Calculations on ErPb7S8 (space group #139) (widely separated impurity pair) with MACE-MPA-0 (machine-learned potential) yield an interaction energy of the pair (negative for attraction) of 0.769 eV.
Calculations on substitutional Sn on the Al site in Al2NiO4 spinel (1 of 16 replaced) with optB88-vdW (remark: doubtful: it includes the strain energy of another functional's geometry) yield a substitution energy of 5.66 eV.
With r²SCAN, we obtain for a film with its surfaces parallel to the (11-20) planes of Ni2Pt7 (~7 Å slab cut parallel to {211} of the cubic parent structure, with Ir occupying the outermost Pt sites) a density of states within about 0.2 eV of the Fermi level of 0.985 states/eV per atom, a spin polarisation near the Fermi level of -9.02 % and a largest spin moment on one atom of 1.184 μB.
Calculations on Ta substituting for Pd in Pd2In3 (space group P-3m1) (1 in 12) with GGA-PBEsol yield a density of states within about 0.4 eV of the Fermi level of 0.375 states/eV per atom.
With r²SCAN+rVV10, we obtain for the (001) surface of monoclinic GeO2 (space group P21/c) (9.6 Å film) an ionization potential of 7.99 eV.
With GGA-PBEsol, we obtain for Cd3HgS3Se (space group #8) a calculated band gap of 0.42 eV.
Calculations on Cd2S3SeZn2 (space group #25) with LDA yield a calculated band gap of 1.30 eV.
With r²SCAN, we obtain for AlPdZr2 (space group #123) a density of states within about 0.4 eV of the Fermi level of 0.722 states/eV per atom.
Calculations on substitutional Pt on the Au site in AuNb2Ru2 (space group #127) (1 of 6 replaced) with GGA-PBEsol yield a density of states within about 0.4 eV of the Fermi level of 0.646 states/eV per atom.
With GGA-PBEsol, we obtain for a neutral Se-on-Sn antisite (next to 3 S and 3 Se) in SnGe2SSe2 (space group P3m1) (36-atom cell, from the pure elements) a formation energy of 1.39 eV.
With r²SCAN, we obtain for a neutral Ga vacancy defect (site 3 of 3) in Au3Ga4PdY2 (space group #115) (cell size N_atoms = 30) a density of states within about 0.4 eV of the Fermi level of 0.428 states/eV per atom.
Calculations on substitutional Cd on the Sn site in LN-type O3SnZn (1 of 8 replaced) with r²SCAN+rVV10 yield a net spin moment of the cell of 2 μB and a largest spin moment on one atom of 0.236 μB.
Calculations on a (100)-oriented surface of NbSiY (space group #139) (3.9 Å thick layer) with HSE (remark: doubtful: it includes the strain energy of another functional's geometry) yield a surface energy of 1.84 J/m².
Calculations on a (110)-oriented surface of HgS3Zn2 (space group #4) (3.8 Å thick layer) with HISS yield an ionization potential of 6.90 eV.
Calculations on a (010)-oriented surface of AlNi2P (space group #14) (10.9 Å thick layer) with r²SCAN yield a mean distance to the nearest neighbour of 2.251 Å, a distance between the film's outermost nuclei of 10.42 Å and a shortest distance between two atoms of 2.143 Å.
Calculations on a (100)-oriented surface of Au4InSrZn (space group #119) (7.1 Å thick layer) with LDA yield a calculated band gap of 0.00 eV.
Calculations on InPd2Sr (space group #194) with HISS yield a calculated band gap of 0.00 eV.
With r²SCAN+D3(BJ), we obtain for substitutional P on the Se site (site 2 of 4) in HfSeTe (space group #6) (1 of 8 replaced) a lattice constant a of 6.668 Å, a lattice constant b of 3.832 Å, a lattice constant c of 13.08 Å, a mean distance from the doped site to its 3 nearest neighbours of 2.521 Å and a change in volume per atom of -1.936 %.
Calculations on AgAuSb (space group #216) with r²SCAN yield a lattice constant a of 6.485 Å, a density of 10.39 g/cm³, a mean distance to the nearest neighbour of 2.808 Å and a shortest distance between two atoms of 2.808 Å.
With HSE, we obtain for a (110)-oriented surface of Al2MoRu3 (space group #123) (8.4 Å thick layer) (remark: doubtful: it includes the strain energy of another functional's geometry) a surface energy of 2.63 J/m².
With HSE, we obtain for substitutional Sn on the Zr site in NZnZr2 (space group #166) (1 of 14 replaced) a substitution energy of 2.11 eV.
With HSE, we obtain for Cr substituting for Pt in A15 V3Pt (space group Pm-3n) (1 in 8) a substitution energy of 1.89 eV.
With SCAN+rVV10, we obtain for a neutral Ir vacancy defect in AlFeIrNb (space group #216) (relative to the pure elements, supercell of 32 atoms) (remark: doubtful: it includes the strain energy of another functional's geometry) a formation energy of 3.29 eV.
With GGA-PBEsol, we obtain for AsRhTe (space group #14) a density of states within about 0.4 eV of the Fermi level of 0.157 states/eV per atom, a shear modulus (Hill average) of 68.11 GPa, a Young's modulus (Hill average) of 174.0 GPa, a Poisson's ratio (Hill average) of 0.277, a longitudinal speed of sound in a polycrystal of 5.132 km/s and a transverse speed of sound in a polycrystal of 2.849 km/s.